compound  symmetry  functional  result
ordered In4Se1.25S1.75  Pm, monoclinic  LDA  density ρ 5.882 g/cc; nearest-neighbor distance averaged over all atoms 2.620 Å; lattice constant a 12.00 Å; unit-cell edge length b 3.966 Å; c-axis length 14.57 Å; conventional unit cell angle β 90.08 degrees
Li2N8Pt3S  R-3m, rhombohedral  PBE  density ρ 7.926 g/cc; nearest-neighbor distance averaged over all atoms 1.916 Å; lattice constant a 6.174 Å; c-axis length 14.15 Å; mean bond length at the Pt site for 6-fold coordination 2.061 Å